Simulation summary

SrZnAs (C2/m), on the lattice of SrZnP | PBEsol (remark: without LO-TO splitting) | highest-frequency Γ mode without LO–TO splitting: 215 cm^-1
PtNiGe₂Si₂ (R3̄m, #166) | PBEsol (remark: without LO-TO splitting) | highest-frequency Γ mode without LO–TO splitting: 301 cm^-1